Calculated properties

We ran r2SCAN+rVV10 on GeSi4C5 (11-20) (space group P63mc) and found that its surface formation energy is 2.93 J m-2. When the (310) surface of K8Hg3CdTe4 (space group Pm-3m) is calculated with r2SCAN+rVV10, the surface formation energy is 0.42 J m-2. When orthorhombic lanthanum indate (121) (space group Pnma) is calculated with DFT (r2SCAN), the surface formation energy is 1.16 J m-2. We ran r2SCAN+rVV10 on Nb6I13F (031) (space group Aea2) (remark: may be polar) and found that its surface formation energy is 0.19 J m-2. When Fe2RhPt2Al (100) (space group P2/m) is calculated with DFT (r2SCAN), the surface formation energy is 2.12 J m-2. We ran DFT (r2SCAN) on NbOsBe2 (211) (space group Fm-3m) (remark: perhaps lowered by a distortion) and found that its surface formation energy is 2.20 J m-2. We ran DFT (r2SCAN) on the (331) surface of cadmium pyroantimonate (Cd2Sb2O7) (space group Fd-3m) (remark: may be polar) and found that its surface formation energy is 1.69 J m-2. We ran r2SCAN+rVV10 on Bi2In4S9 (001) (space group P21/m) and found that its surface formation energy is 0.58 J m-2.